Computed values

Compound; Space group; Case; Theory; Remark; Result
Si2CGe; P3m1; +2.4% biaxial strain in the (0001) plane, other dimensions held; DFT-r2SCAN; doubtful; bulk resistivity × MFP, c direction 91.78 10⁻¹⁶ Ω m²
PtMoTiHf; P4mm, No. 99; -; DFT-r2SCAN; -; "density of states N(E) averaged over approximately E_F ± 0.2 eV 0.670 states/eV per atom; Fermi-surface average of v_F 3.762 10⁵ m/s"
Ti2LaKO6; C2/m, No. 12; -; DFT-r2SCAN; -; static dielectric constant ε_0 17
Al6PdLa2; P-3m1, No. 164; -; optB88-vdW; -; density of states N(E) averaged over approximately E_F ± 0.2 eV 0.598 states/eV per atom